DFT results

Zr8Ga4CN3 (P-3m1), neutral C interstitial, 48-atom cell | r2SCAN | maximum host-atom displacement: 0.130 Å
RbMnVBr6 (P312), neutral V interstitial, 27-atom cell | r2SCAN | maximum host-atom displacement: 0.263 Å
RuLa (P63/mmc), O_i^{×}, 32-atom simulation cell | r2SCAN | maximum host-atom displacement: 0.143 Å
LiSeAsS (Pm), Se_S^{×}, 48-atom simulation cell | r2SCAN | maximum host-atom displacement: 0.092 Å
MgZn6Ga2 (Immm), neutral Mg interstitial, 27-atom cell | r2SCAN | maximum host-atom displacement: 2.515 Å
WMnGa2O8 (Cmmm), H_i^{×}, 24-atom simulation cell | r2SCAN | maximum host-atom displacement: 0.260 Å
VNbMo2O10 (P4mm), neutral O vacancy (next to 1 Nb), 28-atom cell | r2SCAN | maximum host-atom displacement: 0.195 Å
GaIn2P3 (Pmn21), P_i^{×}, 24-atom simulation cell | r2SCAN | maximum host-atom displacement: 1.171 Å
ZnMgS2 (P-4m2), He_i^{×}, 32-atom supercell at +1.5% (001) epitaxial strain | PBEsol | maximum host-atom displacement: 0.068 Å
La2H5 (I41/amd), O_i^{×}, 28-atom simulation cell | r2SCAN | maximum host-atom displacement: 2.561 Å
Rb2MgCl2Br2 (I4/mmm), neutral Br vacancy, 35-atom cell | r2SCAN | maximum host-atom displacement: 0.082 Å
LaMg5Ba4 (P4/mmm), H_i^{×}, 40-atom simulation cell | r2SCAN | maximum host-atom displacement: 0.077 Å